Simulation summary

[SCAN] Ti-Mo-Co-Al compound TiMoCo3Al3 (R-3m, No. 166) (remark: doubtful: it includes the strain energy of another functional's geometry): ΔEf = -0.25 eV per atom